DFT results

We ran DFT (LDA) on Cl on the O site (Cl_O) in GeOSc (P4/nmm) (site fraction 1/8) (remark: doubtful: it includes the strain energy of another functional's geometry) and found that its substitution energy is 4.71 eV.
When Sb on the S site (Sb_S) (site 1 of 3) in Ga3In5S3Se5 (P3m1) (site fraction 1/9) is calculated with DFT (LDA) (remark: doubtful: it includes the strain energy of another functional's geometry), the substitution energy is 1.55 eV.